Computed values

HSE06 on r2SCAN+rVV10 geometries gives an O vacancy at the 180° domain wall on (010) in polar orthorhombic (Pca2₁) HfO2 (Pbca-like boundary, tetragonal distortion in antiphase, polar layers in registry, net defect charge +1 e, at reduced coordinates (0.25, 0.75, 0.25) of the nonpolar parent phase, 3-fold O site, one defect every 53 Å² of boundary) (remark: not checked against measurements; uncorrected for its images' field, which can attract the wall) a domain-wall binding energy of the defect (positive = bound) of 0.000 eV and an unsigned energy difference of the defect between the two domains of 0.001 eV.
r2SCAN+rVV10 gives one Zr atom on free-standing graphene with a four-atom hole (one C and its three neighbours) (remark: this method missed its lab check) a binding energy at the global-minimum site with respect to the free atom, positive if bound of 6.97 eV, a transition-state energy for penetration relative to the free atom of -6.78 eV, an energy change on moving one Zr atom from the bulk to its most stable site of -1.01 eV, an energy at the through-sheet saddle point with respect to bulk zirconium of -0.82 eV, a relative energy of the deepest site (zero: adatom on pristine sheet) of -5.11 eV and a transition-state energy of through-layer migration, adatom on the pristine layer as reference of -4.91 eV.
r2SCAN ΔSCF on r2SCAN+rVV10 geometries gives a surface N atom (bonded to 5 Ti, and to Mo of the adsorbate; level with the adsorbate-free surface's top heavy atom) beside the adsorbed product of the step MoO2Cl2 → MoO2Cl* + Cl* on clean (100)-oriented TiN surface (adsorbate coverage of 0.86 per nm²) (remark: its lab check passed, but had no case like this; the product may have lower forms) a N 1s binding energy (referenced to the Fermi level, calibrated to one measured line) of 397.46 eV, a N 1s binding energy shift relative to the substrate peak of 0.24 eV, an initial-state contribution to the substrate-referenced nitrogen 1s binding-energy shift of 0.30 eV and a final-state relaxation term in BE(N 1s) − BE(substrate N 1s) of -0.06 eV.
ωB97X-D3(BJ) gives gaseous BH3(thf) (name: trihydrido(tetrahydrofuran)boron) a Hirshfeld atomic charge of B of -0.06 e, a Hirshfeld partial charge of each terminal H ligand at the B center of -0.10 e and a Hirshfeld charge on the tetrahydrofuran ligand of 0.38 e.